DFT results

When CaLaAgHgO4 [P2/m] is calculated with r2SCAN, the compression modulus is 82 GPa.

When BaBiO3 [P-1] is calculated with r2SCAN, the compression modulus is 90 GPa. Measurements on BaBiO3 (C2/m) find a bulk modulus of 157 GPa (high-pressure X-ray diffraction).

We ran r2SCAN on Sc2IF5 [P4/mbm] and found that its formation enthalpy is -3.76 eV/atom.

We ran r2SCANh on Ag23InBAs7S32 [Cm] and found that its net spin moment is 0.00 μB per atom.

When CsThHf4Zr4N10 [P-3m1] is calculated with r2SCAN, the net spin moment is 0.00 μB per atom.

We ran r2SCAN+rVV10 on NaTaW2N4 [R-3m] and found that its formation enthalpy is -0.82 eV/atom.

When a Ba2PbTiO6(211) slab [Fm-3m] is calculated with r2SCAN+rVV10, the valence band maximum below the vacuum level is 5.37 eV.

We ran r2SCAN+rVV10 on PbHgS2 [Fd-3m] and found that its computed Eg is 0.39 eV.

We ran HSE06 on NaLaTiO4 [P4/nmm] and found that its computed minimum direct energy gap is 4.37 eV and its computed band gap with SOC is 4.25 eV.

When Ti2ON [R-3m] is calculated with r2SCAN, the net spin moment is 0.00 μB per atom.

We ran r2SCAN on NdPtPb [P-62m] and found that its formation enthalpy is -0.97 eV/atom.

When Zr4TiN [C2/m] is calculated with r2SCAN, the formation enthalpy is -0.67 eV/atom.